First-principles data

amorphous In-Zn-O with In:Zn = 1:1, O atom (bonded to 3 In and 1 Zn; 3.77 Å from the defect) at an O vacancy holding one H (charge -1; as H on metal; the missing O was bonded to 4 In; nearest metals In at 1.9 Å, In at 2.1 Å, In at 2.3 Å, In at 2.6 Å and Zn at 3.1 Å); LAK on r²SCAN geometries (remark: such values missed their lab check; a learned potential made the glass; it may ionize in a larger cell; metals trap two of the electrons, and in HSE06 such forms are almost never as stable as charge +1; the sign means little, as η is near 1); ¹⁷O QCC (C_Q) 1.86 MHz
non-crystalline InGaZnO4, O atom (bonded to 2 In and 1 Ga; 3.03 Å from the defect) at an O vacancy holding one H (charge -1; as H on metal; the missing O was bonded to 3 In and 1 Zn; nearest metals Zn at 1.6 Å, In at 1.9 Å, In at 2.4 Å, In at 2.4 Å and Ga at 3.5 Å); LAK on r²SCAN geometries (remark: such values missed their lab check; a learned potential made the glass; metals trap two of the electrons, and in HSE06 such forms are almost never as stable as charge +1); ¹⁷O QCC (C_Q) 5.21 MHz
a-InGaZnO (In:Ga:Zn = 1:3:6), O atom (bonded to 1 Ga and 3 Zn; 3.18 Å from the defect) at an O vacancy holding one H (charge +1; as H on metal; the missing O was bonded to 1 Ga and 3 Zn; nearest metals Ga at 1.7 Å, Zn at 2.1 Å, Zn at 2.4 Å, Zn at 2.8 Å and Zn at 3.3 Å); LAK on r²SCAN geometries (remark: such values missed their lab check; a learned potential made the glass); ¹⁷O QCC (C_Q) -2.94 MHz
a-InGaZnO (In:Ga:Zn = 2:1:2), O atom (bonded to 2 In and 2 Zn; 3.08 Å from the defect) at an O vacancy (charge 0; the missing O was bonded to 3 In and 1 Ga; nearest metals Ga at 1.8 Å, In at 2.0 Å, In at 2.4 Å, In at 2.5 Å and Ga at 3.5 Å); HSE06 on r²SCAN geometries (remark: such values missed their lab check; a learned potential made the glass); ¹⁷O QCC (C_Q) 2.15 MHz
a-InGaZnO (In:Ga:Zn = 2:1:1), O atom (bonded to 2 In, 1 Ga and 1 Zn; 3.19 Å from the defect) at an O vacancy holding one H (charge +1; as H on metal; the missing O was bonded to 1 In, 1 Ga and 2 Zn; nearest metals In at 1.9 Å, Zn at 2.0 Å, Zn at 2.1 Å, Ga at 2.2 Å and Ga at 3.6 Å); HSE06 on r²SCAN geometries (remark: such values missed their lab check; a learned potential made the glass; the sign means little, as η is near 1); ¹⁷O QCC (C_Q) 1.29 MHz
amorphous Ga-Zn-O with Ga:Zn = 1:2, O atom (bonded to 1 Ga and 2 Zn; 3.63 Å from the defect) at an O vacancy holding two H (charge 0; as two H on metals; the missing O was bonded to 1 Ga and 3 Zn; nearest metals Zn at 1.6 Å, Ga at 1.9 Å, Zn at 1.9 Å, Zn at 3.0 Å and Zn at 3.2 Å); LAK on r²SCAN geometries (remark: such values missed their lab check; a learned potential made the glass); ¹⁷O QCC (C_Q) 3.53 MHz
a-InGaZnO (In:Ga:Zn = 4:2:3), O atom (bonded to 2 In and 2 Zn; 2.62 Å from the defect) at an O vacancy holding two H (charge 0; as two H on metals; the missing O was bonded to 3 In and 1 Zn; nearest metals Zn at 2.1 Å, In at 2.2 Å, In at 2.3 Å, In at 2.5 Å and Zn at 3.1 Å); HSE06 on r²SCAN geometries (remark: such values missed their lab check; a learned potential made the glass); ¹⁷O QCC (C_Q) 2.97 MHz
a-InGaZnO (In:Ga:Zn = 2:1:3), O atom (neighbours Zn at 1.87 Å (which has 3 O), In at 2.17 Å (6 O), In at 2.20 Å (5 O), In at 2.25 Å (5 O); 2.56 Å from the defect) at an O vacancy (charge +2; the missing O was bonded to 2 In, 1 Ga and 1 Zn; nearest metals In at 2.4 Å, In at 2.5 Å, Zn at 2.6 Å, Ga at 2.8 Å and Zn at 2.9 Å); LAK on r²SCAN geometries (remark: such values missed their lab check; a learned potential made the glass; the sign means little, as η is near 1); ¹⁷O QCC (C_Q) -1.80 MHz; asymmetry η_Q of the quadrupole coupling tensor 0.99
a-InGaZnO (In:Ga:Zn = 5:1:6), O atom (bonded to 1 In, 1 Ga and 2 Zn at 1.82 to 2.32 Å), melt-quench model no. 1, without defects; DFT-r2SCAN (remark: such values missed their lab check; a learned potential made the glass); ¹⁷O QCC (C_Q) -2.23 MHz; asymmetry η_Q of the quadrupole coupling tensor 0.35
a-InGaZnO (In:Ga:Zn = 3:1:2), O atom (bonded to 3 In and 1 Zn; 3.88 Å from the defect) at interstitial H (charge -1; as a hydroxyl; nearest metals Zn at 2.3 Å, In at 2.4 Å, In at 2.7 Å, In at 2.8 Å and In at 3.0 Å); HSE06 on r²SCAN geometries (remark: such values missed their lab check; a learned potential made the glass; metals trap two of the electrons, and in HSE06 such forms are almost never as stable as charge +1; includes a lasting rearrangement of the glass); ¹⁷O QCC (C_Q) -2.17 MHz
amorphous In-Ga-O with In:Ga = 1:2, O atom (bonded to 1 In and 2 Ga; 3.42 Å from the defect) at interstitial H (charge +1; as a hydroxyl; nearest metals Ga at 2.4 Å, In at 2.5 Å, Ga at 2.6 Å, In at 2.7 Å and Ga at 2.8 Å); DFT-r2SCAN (remark: such values missed their lab check; a learned potential made the glass); ¹⁷O QCC (C_Q) 4.91 MHz; asymmetry η_Q of the quadrupole coupling tensor 0.33
amorphous In-Zn oxide (In:Zn = 1:5), O atom (bonded to 4 Zn; 3.28 Å from the defect) at an O vacancy holding one H (charge +1; as H on metal; the missing O was bonded to 4 Zn; nearest metals Zn at 1.9 Å, Zn at 2.0 Å, Zn at 2.0 Å, Zn at 2.8 Å and Zn at 3.1 Å); HSE06 on r²SCAN geometries (remark: such values missed their lab check; a learned potential made the glass); ¹⁷O QCC (C_Q) 1.88 MHz
a-InGaZnO (In:Ga:Zn = 5:1:3), O atom (bonded to 2 In and 1 Ga; 2.68 Å from the defect) at an O vacancy holding one H (charge +1; as H on metal; the missing O was bonded to 3 In and 1 Ga; nearest metals Ga at 1.8 Å, In at 2.2 Å, In at 2.3 Å, In at 2.3 Å and In at 3.4 Å); LAK on r²SCAN geometries (remark: such values missed their lab check; a learned potential made the glass); ¹⁷O QCC (C_Q) -3.80 MHz
amorphous In-Ga-O with In:Ga = 1:5, O atom (bonded to 1 In and 2 Ga at 1.83 to 2.08 Å), melt-quench model no. 1, without defects; LAK on r²SCAN geometries (remark: such values missed their lab check; a learned potential made the glass); ¹⁷O QCC (C_Q) 5.21 MHz
amorphous In-Zn-O with In:Zn = 1:3, O atom (bonded to 1 In and 3 Zn at 1.88 to 2.22 Å), melt-quench model no. 1, without defects; LAK on r²SCAN geometries (remark: such values missed their lab check; a learned potential made the glass); ¹⁷O QCC (C_Q) 2.71 MHz
a-InGaZnO (In:Ga:Zn = 10:1:1), O atom (bonded to 3 In and 1 Zn; 2.59 Å from the defect) at interstitial H (charge -1; as H on metal; nearest metals In at 2.0 Å, In at 2.0 Å, In at 2.5 Å, In at 3.0 Å and Zn at 3.1 Å); HSE06 on r²SCAN geometries (remark: such values missed their lab check; a learned potential made the glass; usually not the lowest form at this charge); ¹⁷O QCC (C_Q) -2.72 MHz
amorphous In-Ga-Zn oxide (In:Ga:Zn = 2:2:1), O atom (bonded to 4 In; 3.46 Å from the defect) at interstitial H (charge -1; as a hydroxyl; nearest metals Ga at 2.7 Å, In at 2.7 Å, In at 2.8 Å, In at 2.9 Å and In at 3.1 Å); HSE06 on r²SCAN geometries (remark: such values missed their lab check; a learned potential made the glass; metals trap two of the electrons, and in HSE06 such forms are almost never as stable as charge +1); ¹⁷O QCC (C_Q) 3.01 MHz
a-InGaZnO (In:Ga:Zn = 1:2:1), O atom (bonded to 2 In and 1 Ga; 2.99 Å from the defect) at interstitial H (charge +1; as a hydroxyl; nearest metals In at 2.7 Å, Ga at 2.9 Å, In at 2.9 Å, Ga at 3.2 Å and Ga at 3.3 Å); DFT-r2SCAN (remark: such values missed their lab check; a learned potential made the glass; includes a lasting rearrangement of the glass); ¹⁷O QCC (C_Q) 5.46 MHz; asymmetry η_Q of the quadrupole coupling tensor 0.47
amorphous In-Ga-Zn oxide (In:Ga:Zn = 1:1:2), O atom (bonded to 1 In, 1 Ga and 2 Zn; 2.57 Å from the defect) at an O vacancy holding two H (charge +2; as one H on metal and a hydroxyl; the missing O was bonded to 1 In and 3 Zn; nearest metals Zn at 2.0 Å, Zn at 2.0 Å, In at 2.1 Å, Zn at 2.4 Å and Zn at 3.6 Å); HSE06 on r²SCAN geometries (remark: such values missed their lab check; a learned potential made the glass); ¹⁷O QCC (C_Q) 3.60 MHz
non-crystalline In2O3, O atom (bonded to 4 In at 2.12 to 2.24 Å), melt-quench model no. 3, without defects; LAK on r²SCAN geometries (remark: such values missed their lab check; a learned potential made the glass); ¹⁷O QCC (C_Q) 2.30 MHz
non-crystalline Ga2O3, O atom (bonded to 3 Ga; 3.75 Å from the defect) at interstitial H (charge -1; as H on metal; nearest metals Ga at 1.6 Å, Ga at 2.1 Å, Ga at 2.8 Å, Ga at 2.8 Å and Ga at 3.5 Å); HSE06 on r²SCAN geometries (remark: such values missed their lab check; a learned potential made the glass; usually not the lowest form at this charge); ¹⁷O QCC (C_Q) 5.96 MHz
amorphous In-Ga oxide (In:Ga = 1:1), O atom (bonded to 4 In; 2.99 Å from the defect) at an O vacancy holding one H (charge +1; as H on metal; the missing O was bonded to 3 In; nearest metals In at 2.0 Å, In at 2.1 Å, In at 2.5 Å, Ga at 3.2 Å and In at 3.5 Å); DFT-r2SCAN (remark: such values missed their lab check; a learned potential made the glass); ¹⁷O QCC (C_Q) 1.56 MHz; asymmetry η_Q of the quadrupole coupling tensor 0.70
a-InGaZnO (In:Ga:Zn = 3:1:1), O atom (bonded to 3 In; 3.99 Å from the defect) at an O vacancy holding two H (charge 0; as two H on metals; the missing O was bonded to 1 In and 3 Zn; nearest metals Zn at 1.9 Å, Zn at 2.1 Å, In at 2.1 Å, Zn at 2.8 Å and Zn at 3.3 Å); DFT-r2SCAN (remark: such values missed their lab check; a learned potential made the glass); ¹⁷O QCC (C_Q) 5.28 MHz; asymmetry η_Q of the quadrupole coupling tensor 0.53
amorphous Ga-Zn oxide (Ga:Zn = 2:1), O atom (bonded to 3 Ga; 2.94 Å from the defect) at interstitial H (charge -1; as a hydroxyl; nearest metals Ga at 2.4 Å, Zn at 2.4 Å, Ga at 2.7 Å, Ga at 2.9 Å and Ga at 2.9 Å); HSE06 on r²SCAN geometries (remark: such values missed their lab check; a learned potential made the glass; metals trap two of the electrons, and in HSE06 such forms are almost never as stable as charge +1; includes a lasting rearrangement of the glass); ¹⁷O QCC (C_Q) 4.88 MHz
a-InGaZnO (In:Ga:Zn = 1:3:2), O atom (bonded to 3 Ga; 2.88 Å from the defect) at an O vacancy (charge +2; the missing O was bonded to 1 In and 2 Ga; nearest metals Ga at 2.3 Å, In at 2.3 Å, Ga at 2.8 Å, Ga at 3.2 Å and Ga at 3.2 Å); HSE06 on r²SCAN geometries (remark: such values missed their lab check; a learned potential made the glass); ¹⁷O QCC (C_Q) 5.15 MHz
amorphous In-Ga-O with In:Ga = 3:1, O atom (bonded to 4 In; 3.34 Å from the defect) at an O vacancy (charge +2; the missing O was bonded to 2 In and 1 Ga; nearest metals In at 2.5 Å, In at 2.6 Å, Ga at 2.9 Å, Ga at 3.1 Å and In at 3.5 Å); DFT-r2SCAN (remark: such values missed their lab check; a learned potential made the glass); ¹⁷O QCC (C_Q) -2.02 MHz; asymmetry η_Q of the quadrupole coupling tensor 0.28
amorphous Ga-Zn-O with Ga:Zn = 1:1, O atom (bonded to 2 Ga and 2 Zn; to 2 Ga and 1 Zn without the defect; 2.50 Å from the defect) at an O vacancy holding one H (charge -1; as H on metal; the missing O was bonded to 1 Ga and 3 Zn; nearest metals Ga at 1.5 Å, Zn at 1.7 Å, Zn at 1.8 Å, Zn at 2.0 Å and Ga at 3.3 Å); HSE06 on r²SCAN geometries (remark: such values missed their lab check; a learned potential made the glass; metals trap two of the electrons, and in HSE06 such forms are almost never as stable as charge +1); ¹⁷O QCC (C_Q) 5.14 MHz
amorphous In-Ga-Zn oxide (In:Ga:Zn = 2:3:1), O atom (bonded to 2 Ga and 2 Zn; 2.64 Å from the defect) at interstitial H (charge -1; as H on metal; nearest metals Zn at 1.6 Å, Ga at 1.9 Å, Zn at 2.3 Å, Ga at 2.8 Å and Ga at 3.0 Å); LAK on r²SCAN geometries (remark: such values missed their lab check; a learned potential made the glass; usually not the lowest form at this charge; the sign means little, as η is near 1); ¹⁷O QCC (C_Q) -1.46 MHz
amorphous In-Zn-O with In:Zn = 5:1, O atom (bonded to 3 In; to 4 In without the defect; 1.68 Å from the defect) at interstitial H (charge +1; as a hydroxyl; nearest metals In at 2.5 Å, In at 2.6 Å, In at 2.7 Å, In at 2.9 Å and In at 3.0 Å); LAK on r²SCAN geometries (remark: such values missed their lab check; a learned potential made the glass); ¹⁷O QCC (C_Q) 2.49 MHz